Compound & System & Method & Remark & Result \\
\hline
amorphous Si3N4 with 4.3 NH2 and 4.3 NH per 100 Å² of surface & reaction N-H* + HfCp(OMe)3 → N-Hf(C5H5)(OMe)2* + MeOH (HfCp(OMe)3 = (cyclopentadienyl)trimethoxohafnium), lateral cell area 1.16 nm², under 10 Pa of gas & transition-state theory on optB88-vdW//r²SCAN+rVV10 & not checked against measurements; its edge-sharing tetrahedra may be unusually reactive; one patch of a glass that a learned potential made; the slab has a lower form & activation energy from the local Arrhenius slope for gaseous product desorption at 250 °C 0.44 eV; log10 k_des (k_des in s⁻¹) for the gaseous product at 250 °C 12.9 \\
amorphous Al2O3 with 7.2 OH per nm² & reaction O-H* + APTES → O-Si(OEt)2(C3H8N)* + EtOH (APTES = (3-aminopropyl)triethoxysilane), 1.11 nm² cell, gas at 10 Pa & transition-state theory on rev-vdW-DF2//r²SCAN+rVV10 & not checked against measurements; one patch of a glass that a learned potential made; the slab has a lower form & activation energy from the local Arrhenius slope for gaseous product desorption at 250 °C 0.87 eV; log10 k_des (k_des in s⁻¹) for the gaseous product at 250 °C 8.8 \\
OH/H-terminated Si(100)-(2×1) (one of each per dimer, all OH on the same side of the dimer row) & reaction OH* + aniline → NHPh* + H2O, lateral cell area 1.18 nm², under 10 Pa of gas & transition-state theory on ωB97M-V//r²SCAN+rVV10 & not checked against measurements; with estimated vibrations & activation energy from the local Arrhenius slope for gaseous product desorption at 250 °C 0.55 eV; log10 k_des (k_des in s⁻¹) for the gaseous product at 250 °C 11.3 \\
a-SiO2 with an OH site density of 4.1 sites/nm² & reaction O-H* + SiMe3(NEt2) → O-SiMe3* + HNEt2 (SiMe3(NEt2) = (diethylamino)trimethylsilane), lateral cell area 1.45 nm², under 10 Pa of gas & transition-state theory on optB88-vdW//r²SCAN+rVV10 & not checked against measurements; one patch of a glass that a learned potential made; the reference surface relaxed to a lower form; the slab has a lower form & activation energy from the local Arrhenius slope for gaseous product desorption at 250 °C 0.67 eV; log10 k_des (k_des in s⁻¹) for the gaseous product at 250 °C 10.2 \\
a-HfO2 with an OH site density of 6.7 sites/nm² & reaction O-H* + Ti(NMe2)4 → O-Ti(NMe2)3* + HNMe2 (Ti(NMe2)4 = tetrakis(dimethylamido)titanium), lateral cell area 1.19 nm², under 10 Pa of gas & transition-state theory on r²SCAN+rVV10 & not checked against measurements; one patch of a glass that a learned potential made; other bonds change too & activation energy from the local Arrhenius slope for gaseous product desorption at 250 °C 0.71 eV; log10 of the prefactor of desorption of the gaseous product in s⁻¹ at 250 °C 19.4; log10 k_des (k_des in s⁻¹) for the gaseous product at 250 °C 12.5 \\
a-TiO2 with an OH site density of 4.1 sites/nm² & reaction O-H* + MoO2Br2 → O-MoO2Br* + HBr, lateral cell area 1.46 nm², under 10 Pa of gas & transition-state theory on r²SCAN+rVV10 & not checked against measurements; one patch of a glass that a learned potential made & activation energy from the local Arrhenius slope for gaseous product desorption at 250 °C 0.39 eV; log10 of the prefactor of desorption of the gaseous product in s⁻¹ at 250 °C 15.1; log10 k_des (k_des in s⁻¹) for the gaseous product at 250 °C 11.4 \\
a-Ta2O5 with an OH site density of 4.7 sites/nm² & reaction O-H* + Ru(EtCp)2 → O-Ru(EtCp)* + EtCpH (Ru(EtCp)2 = bis(ethylcyclopentadienyl)ruthenium) at a full inhibitor layer of trimethoxy(propyl)silane (bound by Si(nPr)(OMe)3 + H* → SiC5H13O2* + CH4O; 1.6 per nm²), less one molecule per cell,, lateral cell area 1.27 nm², under 10 Pa of gas & transition-state theory on ωB97M-V//r²SCAN+rVV10 & not checked against measurements; one patch of a glass that a learned potential made; the slab has a lower form; with estimated vibrations & activation energy from the local Arrhenius slope for gaseous product desorption at 250 °C 1.83 eV; log10 k_des (k_des in s⁻¹) for the gaseous product at 250 °C 2.1 \\
clean (110) facet of Mo & reaction C5H7N2* + H2 → IMe + H* at a full inhibitor layer of 1,3-dimethylimidazol-2-ylidene (bound by IMe → C5H7N2* + ½ H2; 2.6 per nm²), lateral cell area 1.54 nm², under 10 Pa of gas & transition-state theory on r²SCAN+rVV10 & this method missed its lab check on layers' densities and losses & activation energy from the local Arrhenius slope for gaseous product desorption at 250 °C 2.97 eV; log10 of the prefactor of desorption of the gaseous product in s⁻¹ at 250 °C 19.6; log10 k_des (k_des in s⁻¹) for the gaseous product at 250 °C -9.0 \\
Cu native-oxide surrogate, Cu2O(100) with 5.6 bridging OH per square nanometer & reaction O-H* + Hf(OiPr)4 → O-Hf(OiPr)3* + iPrOH (Hf(OiPr)4 = tetraisopropoxohafnium), lateral cell area 1.43 nm², under 10 Pa of gas & transition-state theory on HSE06-D3(BJ)//r²SCAN+rVV10 & not checked against measurements & activation energy from the local Arrhenius slope for gaseous product desorption at 250 °C 0.56 eV; log10 k_des (k_des in s⁻¹) for the gaseous product at 250 °C 12.6 \\
bare TiN(100) slab & reaction [C2H5O]* + Mo(PhEt)2 → [C2H5O]Mo(PhEt)* + PhEt (Mo(PhEt)2 = bis(ethylbenzene)molybdenum) at a full inhibitor layer of ethanol (bound by EtOH → C2H5O* + ½ H2; 6.7 per nm²), less one molecule per cell,, lateral cell area 1.78 nm², under 10 Pa of gas & transition-state theory on rev-vdW-DF2//r²SCAN+rVV10 & not checked against measurements; the separated products may be too high; with estimated vibrations & activation energy from the local Arrhenius slope for gaseous product desorption at 250 °C 0.39 eV; log10 k_des (k_des in s⁻¹) for the gaseous product at 250 °C 12.4 \\
amorphous MoO3, OH coverage 4.1 nm⁻² (native MoOx model) & reaction Ru(tmm)(CO)3 → Ru(tmm)(CO)2* + CO (Ru(tmm)(CO)3 = tricarbonyl(trimethylenemethane)ruthenium) at a full inhibitor layer of acetic acid (bound by AcOH + OH* → C2H3O2* + H2O; 4.1 per nm²), lateral cell area 1.46 nm², under 10 Pa of gas & transition-state theory on r²SCAN+rVV10 & not checked against measurements; a structure isn't fully relaxed; one patch of a glass that a learned potential made; the reference layer relaxed to a lower form; with estimated vibrations & activation energy from the local Arrhenius slope for gaseous product desorption at 250 °C 0.17 eV; log10 of the prefactor of desorption of the gaseous product in s⁻¹ at 250 °C 13.9; log10 k_des (k_des in s⁻¹) for the gaseous product at 250 °C 12.3 \\
AlN(0001) with θ(NH2) = 0.75 and θ(NH3) = 0.25 per top-layer Al atom & reaction N-H* + SiMe2(NMe2)2 → N-SiMe2(NMe2)* + HNMe2 (SiMe2(NMe2)2 = bis(dimethylamino)dimethylsilane), lateral cell area 1.00 nm², under 10 Pa of gas & transition-state theory on HSE06-D3(BJ)//r²SCAN+rVV10 & not checked against measurements; includes a surface proton's move; the polar slab has an unscreened field & activation energy from the local Arrhenius slope for gaseous product desorption at 250 °C 0.38 eV; log10 k_des (k_des in s⁻¹) for the gaseous product at 250 °C 12.2 \\
bare Cu(111) & reaction [C6H6N]* + Hf(OtBu)4 → OtBu* + [C6H6N]Hf(OtBu)3 (Hf(OtBu)4 = tetrakis(tert-butoxo)hafnium) at a full inhibitor layer of aniline (bound by aniline → C6H6N* + ½ H2; 5.4 per nm²), 1.48 nm² cell, gas at 10 Pa & transition-state theory on rev-vdW-DF2//r²SCAN+rVV10 & not checked against measurements; a surface atom is drawn up, over an unknown barrier; with estimated vibrations & activation energy from the local Arrhenius slope for gaseous product desorption at 250 °C 1.26 eV; log10 k_des (k_des in s⁻¹) for the gaseous product at 250 °C 7.4 \\
4H-SiC(0001), with one OH on each top Si atom & reaction O-H* + MoOCl4 → O-MoOCl3* + HCl, 0.98 nm² cell, gas at 10 Pa & transition-state theory on optB88-vdW//r²SCAN+rVV10 & not checked against measurements; on the hexagonally stacked one of this polytype's two terraces & activation energy from the local Arrhenius slope for gaseous product desorption at 250 °C 0.24 eV; log10 k_des (k_des in s⁻¹) for the gaseous product at 250 °C 12.4 \\